| Crystal | Case | Method | Remark | Result |
|---|---|---|---|---|
| gaseous Ni(CO)3(py) | name: tricarbonyl(pyridine)nickel | binary-encounter-Bethe (BEB) theory on Hartree-Fock orbitals with an ωB97M-V threshold | not checked against measurements; its ionization threshold is unsure | electron-impact ionization rate coefficient (Maxwellian electrons, kT = 2 eV) 9.2e-16 m³/s; electron-impact ionization rate coefficient (Maxwellian electrons, kT = 3 eV) 5e-15 m³/s |
| gaseous MgEtCl | name: chloro(ethyl)magnesium | binary-encounter-Bethe (BEB) theory on G0W0 levels//ωB97X-D3(BJ) | not checked against measurements | electron-impact ionization rate coefficient (Maxwellian electrons, kT = 2 eV) 3.9e-16 m³/s; electron-impact ionization rate coefficient (Maxwellian electrons, kT = 3 eV) 3.2e-15 m³/s; electron-impact ionization rate coefficient (Maxwellian electrons, kT = 5 eV) 2e-14 m³/s; electron-impact ionization rate coefficient (Maxwellian electrons, kT = 10 eV) 9.9e-14 m³/s |
| gaseous As(O)H | name: hydridooxoarsenic | binary-encounter-Bethe (BEB) theory on G0W0 levels//ωB97X-D3(BJ) | not checked against measurements | electron-impact ionization rate coefficient (Maxwellian electrons, kT = 2 eV) 1.3e-16 m³/s; electron-impact ionization rate coefficient (Maxwellian electrons, kT = 3 eV) 1.2e-15 m³/s; electron-impact ionization rate coefficient (Maxwellian electrons, kT = 5 eV) 7.7e-15 m³/s; electron-impact ionization rate coefficient (Maxwellian electrons, kT = 10 eV) 4e-14 m³/s |
| gaseous W(iPr)Cl5 | name: pentachloro(isopropyl)tungsten | binary-encounter-Bethe (BEB) theory on G0W0 levels//ωB97X-D3(BJ) | not checked against measurements | electron-impact ionization rate coefficient (Maxwellian electrons, kT = 2 eV) 6.7e-16 m³/s; electron-impact ionization rate coefficient (Maxwellian electrons, kT = 3 eV) 6.1e-15 m³/s; electron-impact ionization rate coefficient (Maxwellian electrons, kT = 5 eV) 4.3e-14 m³/s; electron-impact ionization rate coefficient (Maxwellian electrons, kT = 10 eV) 2.3e-13 m³/s |